Computed values

- ordered BaSn₀.₅Ge₀.₅ (Amm2, #38): DFT (r2SCAN) per-atom electron population of the occupied Ge(4s) states 1.6, occupied Ge 4s band centre relative to E_F -8.13 eV, per-atom electron population of the occupied Ge(4p) states 3.6, occupied Ge 4p band centre relative to E_F -1.97 eV